Computed values

We ran PBE on the (010) surface of orthorhombic tungsten iridium oxide (WIrO₄) (space group Cmmm) (film thickness 6.6 Å) (remark: doubtful: it includes the strain energy of another functional's geometry) and found that its surface energy is 1.13 J/m2.